Simulation summary

* LiGaSeS (space group I2_12_12_1): r²SCAN ΔEf -1.13 eV atom⁻¹
* LiSbSe2 (space group I4_1/amd): LDA (remark: doubtful: it includes the strain energy of another functional's geometry) ΔEf -0.65 eV atom⁻¹
* HfTiCrIr (space group I4/mmm): r²SCAN (remark: doubtful) ΔEf -0.49 eV atom⁻¹
* La2TaNbO8 (space group C2): PBEsol ΔEf -3.30 eV atom⁻¹
* Sc3Pt2Ag3 (space group P-62m): rev-vdW-DF2 (remark: doubtful: it includes the strain energy of another functional's geometry) ΔEf -0.74 eV atom⁻¹
* ZrIrCu (space group Cmcm): LDA (remark: doubtful: it includes the strain energy of another functional's geometry) ΔEf -0.55 eV atom⁻¹
* orthorhombic calcium metaplumbate: r²SCAN ΔEf -1.95 eV atom⁻¹
* BaPdBiSb (space group Cmcm): r²SCAN (remark: doubtful: it includes the strain energy of another functional's geometry) ΔEf -0.82 eV atom⁻¹
* Tl5In3C6 (space group Pm): PET-MAD-S 1.6 (machine-learned potential) ΔEf 1.27 eV atom⁻¹
* Ir3Rh2 (space group I4/mmm): PET-OMAD-S (machine-learned potential) ΔEf -0.01 eV atom⁻¹
* Au4In2SnSb (space group I4/mmm): r2SCAN+D3(BJ)+SOC (remark: doubtful: it includes the strain energy of another functional's geometry) ΔEf -0.12 eV atom⁻¹
* In3GaTeSe3, two-dimensional crystal: SevenNet-l3i5+D3(BJ) (machine-learned potential) ΔEf -0.37 eV atom⁻¹
* MoIr2Rh4Ga (space group P4/mmm): OFR2 ΔEf -0.30 eV atom⁻¹
* HgZn4SeTe4 (space group R3m): WC (remark: doubtful: it includes the strain energy of another functional's geometry) ΔEf -0.26 eV atom⁻¹
* NaBeP (space group P-6m2): HSE06 ΔEf -0.51 eV atom⁻¹
* SrCuInSe3 (space group Cmcm): PBEsol ΔEf -0.89 eV atom⁻¹
* CdHgZn2Te4 (space group I-4): PET-OMat-S (machine-learned potential) ΔEf -0.39 eV atom⁻¹
* V4Al5Ga (space group P-1): PET-MAD-S 1.6 (machine-learned potential) ΔEf -0.26 eV atom⁻¹
* Ni3AlTe4 (space group I-42m): LDA (remark: doubtful: it includes the strain energy of another functional's geometry) ΔEf -0.13 eV atom⁻¹
* HgPb2Br4 (space group C2/m): HSE06 (remark: doubtful: it includes the strain energy of another functional's geometry) ΔEf -0.87 eV atom⁻¹
* Ba6PdAg5 (space group Cmmm): PBEsol ΔEf -0.24 eV atom⁻¹
* YScPd2 (space group P4/mmm): HSE06 (remark: doubtful: it includes the strain energy of another functional's geometry) ΔEf -1.03 eV atom⁻¹
* MgPt4Ni3Pd (space group Fmm2): MACE-MPA-0 (machine-learned potential) ΔEf -0.21 eV atom⁻¹
* HgGeSe (space group P3m1): MS0 (remark: doubtful: it includes the strain energy of another functional's geometry) ΔEf -0.06 eV atom⁻¹
* SrPdZnGe2 (space group I-4m2): LDA (remark: doubtful: it includes the strain energy of another functional's geometry) ΔEf -0.60 eV atom⁻¹
* Tl8S2TeSe (space group P-1): PBEsol ΔEf -0.27 eV atom⁻¹
* InGaTeS (space group Pm): rev-vdW-DF2 ΔEf -0.42 eV atom⁻¹
* MoIr3 (space group P6_3/mmc): HSE06 (remark: doubtful: it includes the strain energy of another functional's geometry) ΔEf -0.38 eV atom⁻¹
* stibnite antimony sulfide (space group Pnma): rev-vdW-DF2 ΔEf -0.39 eV atom⁻¹ [measured: formation enthalpy = -36 kcal/mol, or -0.312 eV/atom (298 K)]
* Rb3TaSe2Po2 (space group Fmm2): TPSS (remark: doubtful: it includes the strain energy of another functional's geometry) ΔEf -0.86 eV atom⁻¹
* Pd3Cd (space group P6_3/mmc): PBEsol ΔEf -0.24 eV atom⁻¹
* La2Au4Zn2AlGa (space group C222): r2SCAN+SOC ΔEf -0.72 eV atom⁻¹